Task: estimate the r2SCAN result for Cs3Na3Sb2 [No. 156].
Answer: ΔHf -0.52 eV atom⁻¹